Calculated properties

- Br3Sb (No. 12), 2D sheet, layer count 4: hybrid DFT (HSE06) calculated E_gap 2.93 eV